First-principles data

crystal & case & method & remark & initial-state In 1s core-level binding energy shift relative to the In average in the defect-free film [eV] & initial-state In 1s core-level shift (CLS) from the same atom's binding energy in the pristine structure [eV] \\
\hline
InGaZnO$_4$ (amorphous, low density, 5.24 g/cm³) & In atom (bonded to 5 O; 3.76 Å from the defect) at an O vacancy holding one H (charge -1; as H on metal; the missing O was bonded to 1 Ga and 2 Zn; nearest metals Zn at 1.6 Å, Ga at 1.7 Å, Zn at 2.1 Å, Zn at 2.8 Å and Zn at 3.7 Å) & r2SCAN meta-GGA & not checked against measurements; a learned potential made the glass; it may ionize in a larger cell; metals trap two of the electrons, and in HSE06 such forms are almost never as stable as charge +1; without the cell's charged background, about 0.2 eV higher per unit of positive charge; with the core hole its sign may differ & -0.18 & -0.07 \\